Simulation summary

* cubic AuRhNb₆ [Pm-3], palladium replacing gold, substituted fraction x = 1/4: r2SCAN electronic density of states near the Fermi level (within about 0.4 eV) 0.964 states/eV per atom